| crystal | symmetry | functional | remark | result |
|---|---|---|---|---|
| Tl2SnCl6 | Fm-3m | r²SCAN+rVV10 | - | highest phonon frequency 338 cm-1; highest longitudinal phonon frequency at gamma 332 cm-1; mean phonon frequency 134 cm-1; Debye temperature of the mean phonon frequency 257 K; widest phonon gap 61 cm-1; zero point energy 24.9 meV/atom |
| β-SnB4O7 | - | r2SCAN | - | highest phonon frequency 1335 cm-1; mean phonon frequency 633 cm-1; Debye temperature of the mean phonon frequency 1214 K; widest phonon gap 0 cm-1; zero point energy 117.6 meV/atom; isochoric specific heat at 298 K 0.566 J/(g K) |
| KTlC4N4 | I4_1/a | r2SCAN | - | highest phonon frequency 2243 cm-1; mean phonon frequency 457 cm-1; Debye temperature of the mean phonon frequency 878 K; widest phonon gap 1876 cm-1; zero point energy 85.1 meV/atom; isochoric specific heat at 298 K 0.572 J/(g K) |
| ScTe | P6_3/mmc | r2SCAN | - | highest phonon frequency 220 cm-1; mean phonon frequency 140 cm-1; Debye temperature of the mean phonon frequency 269 K; widest phonon gap 7 cm-1; zero point energy 26.1 meV/atom; isochoric specific heat at 298 K 0.277 J/(g K) |
| Sn2Zr | Fddd | r2SCAN | - | highest phonon frequency 215 cm-1; mean phonon frequency 130 cm-1; Debye temperature of the mean phonon frequency 250 K; widest phonon gap 0 cm-1; zero point energy 24.2 meV/atom; isochoric specific heat at 298 K 0.220 J/(g K) |
| Sc8Te | P-62m | r2SCAN | - | highest phonon frequency 256 cm-1; mean phonon frequency 165 cm-1; Debye temperature of the mean phonon frequency 317 K; widest phonon gap 0 cm-1; zero point energy 30.7 meV/atom; isochoric specific heat at 298 K 0.435 J/(g K) |
| Hf6N | P-31m | r2SCAN | - | highest phonon frequency 496 cm-1; mean phonon frequency 171 cm-1; Debye temperature of the mean phonon frequency 327 K; widest phonon gap 292 cm-1; zero point energy 31.7 meV/atom; isochoric specific heat at 298 K 0.149 J/(g K) |
| BeZn3Se4 | P-43m | r2SCAN | - | highest phonon frequency 469 cm-1; highest longitudinal phonon frequency at gamma 469 cm-1; mean phonon frequency 192 cm-1; Debye temperature of the mean phonon frequency 367 K; widest phonon gap 181 cm-1; zero point energy 35.6 meV/atom |
| Ru3BaO12 | R3c | r2SCAN | has imaginary modes; may be too low, without LO-TO splitting | highest phonon frequency 969 cm-1 |
| fluorite-type RaF2 | - | r2SCAN | - | highest phonon frequency 313 cm-1; highest longitudinal phonon frequency at gamma 313 cm-1; mean phonon frequency 164 cm-1; Debye temperature of the mean phonon frequency 315 K; widest phonon gap 48 cm-1; zero point energy 30.5 meV/atom |
| GeSb2Te4 | Pbam | r²SCAN+rVV10 | may be too low, without LO-TO splitting | highest phonon frequency 185 cm-1 |
| K2MgB4N4H20 | I41/a | r2SCAN | has imaginary modes | highest phonon frequency 3499 cm-1; highest longitudinal phonon frequency at gamma 3499 cm-1 |